DFT results

We ran AM05 on Cs2P3 in Fmmm and found that its computed band gap is 0.84 eV.
When a neutral rubidium interstitial in Cd1 Rb2 Sn1 in Cmcm (32-atom cell, from the pure elements) is calculated with GGA-PBEsol, the formation energy is 1.03 eV.